According to DFT-PBEsol, the band of the Si-O stretch of OH bonded to Si (one mode per cell) at the reacting site after the step O-H* + RuCp2 → O-Ru(C5H5)* + CpH on OH-terminated α-cristobalite SiO2(101) with 4.9 single Si-OH groups per nm² (1.6 nm² surface cell) (remark: not checked against measurements; the product may have lower forms) has an infrared intensity I⊥ (per cell, field perpendicular to the surface plane) of 37 km/mol.
At the rev-vdW-DF2 level, the band of the skeletal bend at C bonded to O and Ru (mixed with the skeletal bend at Ru bonded to C and 9 Ru; 2 modes per cell) at the reacting site after the step W(CO)6 → W(CO)5* + CO* on clean Ru(0001) surface (1.0 nm² surface cell) (remark: not checked against measurements; the product may have lower forms) shows an infrared intensity I⊥ (per cell, field perpendicular to the surface plane) of 0.1 km/mol.
According to DFT-PBEsol, the band of the Si-H stretch of SiH bonded to Ge and two Si (one mode per cell) at the reacting site after the step PH3(g) → PH2* + H* (at two bonded surface atoms (bare Ge and bare Ge)) on otherwise H-covered Si(110) (1.3 nm² cell) (remark: not checked against measurements; the product may have lower forms) has an infrared intensity I⊥ (per cell, field perpendicular to the surface plane) of 5.1 km/mol.
According to DFT-PBEsol, the band of the torsion of CH3 bonded to N (mixed with the skeletal bend at Ir bonded to 9 Ir and N; skeletal bend at N bonded to two C and two Ir; one mode per cell) at the reacting site after the step SiMe3* → SiMe2* + Me* (earlier: SiMe3(NMe2) dissociates at its bond to NMe2) on bare Ir(111) (1.0 nm² cell) (remark: not checked against measurements; the product may have lower forms) has an infrared intensity I⊥ (per cell, field perpendicular to the surface plane) of 1.1 km/mol.
At the DFT-PBEsol level, the band of the N-H stretch of NH bonded to two Si (5 modes per cell) at the reacting site before the step N-H* + HfCl4 → N-HfCl3* + HCl on β-Si3N4(10-10) (NH2: 4.5 nm⁻², NH: 4.5 nm⁻²) (1.3 nm² surface cell) (remark: not checked against measurements; rough, from few k-points) shows an infrared intensity per cell, sum of the two in-plane polarizations of 380 km/mol.
According to DFT-PBEsol, the band of the bend of CH bonded to two C and O (mixed with the umbrella of CH3 bonded to C; 2 modes per cell) at the reacting site before the step O-AlMe(OiPr)* + H2O → O-Al(OH)(OiPr)* + CH4 (earlier: AlMe2(OiPr) monomer binds at O-H and loses Me as CH4) on amorphous InGaZnO4 with 6.9 OH per nm² (1.2 nm² cell) (remark: not checked against measurements; one small patch, and a learned potential made the glass; rough, from few k-points) has an infrared intensity per cell, sum of the two in-plane polarizations of 5.3 km/mol.
According to DFT-PBEsol, the band of the bend of OH bonded to two Hf (the 3rd highest in wavenumber of 6 such; one mode per cell) at the reacting site before the step O-H* + O-HfCl3* → (O)2HfCl2* + HCl (earlier: HfCl4 binds at O-H and loses Cl as HCl) on amorphous HfO2 with 6.7 OH per nm² (1.2 nm² cell) (remark: not checked against measurements; one small patch, and a learned potential made the glass) has an infrared intensity I⊥ (per cell, field perpendicular to the surface plane) of 9.9 km/mol.
According to DFT-PBEsol, the band of the bend of OH bonded to two Al and Ru (the lower in wavenumber of 2 such; one mode per cell) at the reacting site after the step Ru(chd)(CO)3 → Ru(chd)(CO)2* + CO (chd = 1,3-cyclohexadiene) on OH-terminated α-Al2O3(0001) with 15.3 bridging OH nm⁻² (1.4 nm² surface cell) (remark: not checked against measurements; the product may have lower forms) has an infrared intensity I⊥ (per cell, field perpendicular to the surface plane) of 0.7 km/mol.